First-principles data

| Compound | Space group | Functional | ω_p,intra [eV] |
|---|---|---|---|
| Ta3N4 | I4/mmm | r2SCAN+rVV10, from the optical spectrum | 6.87 |
| ZnB4N4 | P-3m1, trigonal | r2SCAN+rVV10, from the optical spectrum | 3.30 |
| NaMgPb | P4/nmm | r2SCAN, from the optical spectrum | 4.57 |
| Ti3AlN | Pm-3m | r2SCAN, from the optical spectrum | 2.14 |
| Ba2BiF2 | I4/mmm, tetragonal | r2SCAN+rVV10, from the optical spectrum | 3.73 |
| CuGa2 | Fm-3m, cubic | r2SCAN, from the optical spectrum | 9.13 |
| Li2H | Pbcn, orthorhombic | r2SCAN+rVV10, from the optical spectrum | 4.15 |
| Y5Si3 | P63/mcm | r2SCAN+rVV10, from the optical spectrum | 1.75 |